{"formula": "β-Si3N4(0001) with 6.0 NH2 and 6.0 NH per nm²", "case": "recoil ejection of NH2 from the surface, kick along the outward normal to the group NH2 as a whole, which has 1 N-Si bond to the surface and whose N lies 0.86 Å below the highest atom, 1.50 nm² cell at 0 K, one trajectory after a recoil of 5.573 eV", "xc": "r2SCAN molecular dynamics", "magnetic moment summed over the atomic spheres of the NH₂ at 6.61 fs [μ_B]": 0.00, "magnetic moment summed over the atomic spheres of the NH₂ at 14.99 fs [μ_B]": 0.00, "magnetic moment summed over the atomic spheres of the NH₂ at 26.63 fs [μ_B]": 0.00, "magnetic moment summed over the atomic spheres of the NH₂ at 44.63 fs [μ_B]": 0.53, "magnetic moment summed over the atomic spheres of the NH₂ at 67.13 fs [μ_B]": 0.54, "magnetic moment summed over the atomic spheres of the NH₂ at 95.63 fs [μ_B]": 0.55}